InGaZnO4 (P2/m), N on O's site next to a vacancy of In, with its cations ordered, in its lowest form at each charge / r2SCAN (remark: the supercell may bias an open shell's anisotropy; not checked against measurements) / strain derivative of the formation energy in charge state 0 under tensile biaxial strain in the (001) plane: 92 meV/% / strain derivative of the defect formation energy under uniaxial tension along [100], charge state 0: 8 meV/%
amorphous SiO2 surface model (OH coverage = 4.1 nm⁻²), band of the antisymmetric N-C stretch of CH3 bonded to N (mixed with the rock of CH3 bonded to N; one mode per cell) at the reacting site before the step O-H* + O-Hf(C5H5)(NMe2)2* → (O)2Hf(C5H5)(NMe2)* + HNMe2 (earlier: HfCp(NMe2)3 binds at O-H and loses NMe2 as HNMe2), supercell cross-section 1.5 nm² / PBEsol (remark: one small patch, and a learned potential made the glass) / mean length of the bonds involved in the stretch: 1.448 Å